DFT results

Formula	Space group	Method	Remark	Heat of formation [eV atom⁻¹]
CdPtSn	F$\bar{4}$3m	PET-MAD-S 1.6 (machine-learned potential)	-	-0.43
Co$_2$Pt$_2$IrAl	P4mm	r2SCAN meta-GGA	-	-0.24
V2MoSi	P42/mmc	PET-OMAD-S (machine-learned potential)	-	-0.49
LaYInAl	F$\bar{4}$3m	r2SCAN meta-GGA	-	-0.51
Ta$_4$Nb$_4$Ni$_3$Pd	I4mm	DFT (PBEsol)	-	-0.17
Y2Al2Se	R-3m	r²SCAN+SOC	-	-1.13
ScTa$_3$Ag$_4$	I4mm	rev-vdW-DF2	doubtful: it includes the strain energy of another functional's geometry	0.16
Mg2Pb3S5	R-3m	SCAN+rVV10	doubtful: it includes the strain energy of another functional's geometry	-1.00
strontium metaborate (SrB$_2$O$_4$)	Cccm	DFT (PBEsol)	-	-2.72
Au2GeS3	Cc	vdW-DF-cx	doubtful: it includes the strain energy of another functional's geometry	-0.09
Sc$_2$O$_2$Te	P$\bar{3}$m1	RPA@r²SCAN	-	-2.93
CaMgAsCl	R-3m	rVV10	-	-1.57